formula	space group	method	result	experimental value
trigonal magnesium alanate	P-3m1, #164	r2SCAN	V/N 12.5 Å3/atom	-
monoclinic silver antimony sulfide	C2, #5	HSE06	computed Eg 0.55 eV	AgSbS2 (phase not stated): band gap = 1.73 eV
tetragonal VNiLiF6	P4_2nm, #102	PBE	max. atomic moment 1.58 μB; volume magnetization μ0M 0.00 T; ferromagnetic stabilization energy relative to the lowest competing magnetic order -102.3 meV per magnetic atom	-
rhombohedral VSrI6	R3, #146	r2SCAN+rVV10	ρ 4.72 g/cm^3; E_hull (compound itself excluded from the hull) 105 meV/atom; cohesive energy of the solid 2.92 eV atom⁻¹	-